Calculated properties

PBE predicts that B1 MgO (-1.2% isotropic strain within the (001) plane) has a crystal density of 3.551 g/cm³, a mean NN distance of 2.098 angstrom, a shortest center-to-vertex distance in the O coordination polyhedron of 2.098 angstrom, a longest O–neighbour distance in the first coordination sphere of 2.141 angstrom and an ε$_{zz}$ (z normal to the (001) plane) of 0.823 %. Experiment gives unstrained MgO (periclase, Fm-3m) a density of 3.6 g/cm³ (298 K).